Calculated properties

With harmonic transition-state theory on RPBE//rev-vdW-DF2, we obtain for the decomposition of adsorbed Mo(acac)3 to adsorbed Mo(acac)2 and adsorbed acetylacetonate on the molybdenum (110) surface precovered with 9.1 oxygen atoms per square nanometer (1.75 nm² cell, acac: acetylacetonate) (remark: a lower path may have been missed; may be too fast, as any rise to the separated fragments isn't counted) a log10(reaction probability per collision from the gas) at 300 °C, site blocking by the layer ignored of -16.8.